r²SCAN+rVV10 predicts that C6H15BrN3NaO3 (#159) has an average self-force constant of Na of 54 N/m, an average self-force constant of C of 788 N/m, an average self-force constant of O of 490 N/m, an average self-force constant of N of 735 N/m, an average self-force constant of H of 252 N/m and an average self-force constant of Br of 41 N/m.